Calculated properties

the Σ19 (32-50)[0001] symmetric tilt grain boundary in hcp Zr / r2SCAN + Landauer transport (remark: this method missed its lab check; a lower structure may exist; may depend on the cell's size; the boundary changed form in its last relaxation) / ASR (area-specific resistance): 2.71 fΩ m² / average electron reflection coefficient: 56.9 % / Landauer G/A: 0.2099 ×10¹⁵ S/m²
Σ5 (001) twist grain boundary in fcc Ag / r2SCAN + Landauer transport (remark: this method missed its lab check) / ASR (area-specific resistance): 0.195 fΩ m² / average electron reflection coefficient: 14.3 % / Landauer G/A: 0.7333 ×10¹⁵ S/m²
the (11-25) twin boundary in WC-type WC / LAK + Landauer transport (remark: the same calculation in r2SCAN missed its lab check on pure metals' clean boundaries) / ASR (area-specific resistance): 7.23 fΩ m² / average electron reflection coefficient: 59.2 % / Landauer G/A: 0.08192 ×10¹⁵ S/m²
the Σ11 (7 7 10)/(1 1 14)[1-10] asymmetric tilt grain boundary in bcc W / LAK + Landauer transport (remark: the same calculation in r2SCAN missed its lab check) / ASR (area-specific resistance): 2.09 fΩ m² / average probability that an electron coming from the (7 7 10) grain is reflected: 60.0 % / average probability that an electron coming from the (1 1 14) grain is reflected: 62.4 % / Landauer G/A: 0.2932 ×10¹⁵ S/m²
asymmetric 37° grain boundary (-3 1 5)/(7 -3 -8) in L10 TiAl / PBEsol + Landauer transport (remark: the same calculation in r2SCAN missed its lab check on pure metals' clean boundaries; without spin, though a magnetic state lies lower) / ASR (area-specific resistance): 1.64 fΩ m² / average probability that an electron coming from the (-3 1 5) grain is reflected: 57.9 % / average probability that an electron coming from the (7 -3 -8) grain is reflected: 59.2 % / Landauer G/A: 0.3566 ×10¹⁵ S/m²
the C11b WSi2(110) / 7 atomic planes of N-terminated rock-salt TaN(111) / C11b WSi2(110) junction, listed from the bottom up, matched at 3:7:3 surface cells, strained by up to 3.4%, each crystal's close-packed rows turned from the last one's by 19° then 19° / PBEsol + SOC + Landauer transport (remark: the same calculation in r2SCAN missed its lab check on sharp joins of pure metals; an idealized interface; a layer is distorted or partly rebuilt; sensitive to the cell, as the crystal has few channels) / ASR (area-specific resistance): 34.9 fΩ m² / Landauer G/A: 0.02366 ×10¹⁵ S/m²
the (10-15)[1-210] symmetric tilt grain boundary in hcp Ti / LDA + Landauer transport (remark: the same calculation in r2SCAN missed its lab check; its magnetic state is unsure) / ASR (area-specific resistance): 1.86 fΩ m² / average electron reflection coefficient: 57.0 % / Landauer G/A: 0.3064 ×10¹⁵ S/m²
Σ37 (43-70) twin boundary in WC-type TaN / r2SCAN + Landauer transport (remark: this method missed its lab check on pure metals' clean boundaries; sensitive to the cell, as the crystal has few channels) / ASR (area-specific resistance): 348 fΩ m² / average electron reflection coefficient: 92.4 % / Landauer G/A: 0.002655 ×10¹⁵ S/m²